{"compound": "the gas-phase dissociative ionization e⁻ + MoO(NMe2) → Mo(NMe2)⁺ + O + 2 e⁻", "method": "CCSD(T)//ωB97X-D3(BJ)", "remark": "not checked against measurements; some of this molecule's thresholds have a large triples correction", "thermochemical threshold energy at 0 K [eV]": 12.90}
{"compound": "a-InGaZnO₄ obtained at a quenching rate of 270 K ps⁻¹", "system": "Ga atom (bonded to 5 O; to 4 O without the defect; 3.35 Å from the defect) at an O vacancy (charge +2; the missing O was bonded to 1 In and 2 Ga; nearest metals Ga at 2.1 Å, In at 2.2 Å, Ga at 2.4 Å, Zn at 3.0 Å and Ga at 3.0 Å)", "method": "DFT (r2SCAN)", "remark": "such values missed their lab check; a learned potential made the glass; includes a lasting rearrangement of the glass", "quadrupole coupling C_Q of ⁷¹Ga [MHz]": 10.1, "field-gradient asymmetry η": 0.69}